rVV10 gives C6H10INPbS2 in P-1 a hole conductivity effective mass (directional harmonic mean) of 1.631 m_e.
r²SCAN gives trigonal Ag2 Ba1 P2 Sr1 in P-3m1, trigonal a hole conductivity effective mass (directional harmonic mean) of 0.121 m_e.
HLE17 gives rhombohedral Bi1 Nb1 O6 Sn2 in R3, rhombohedral a hole conductivity effective mass (directional harmonic mean) of 0.764 m_e.
SCAN+rVV10 gives scheelite scandium vanadate (remark: doubtful) a hole conductivity effective mass (directional harmonic mean) of 1.822 m_e.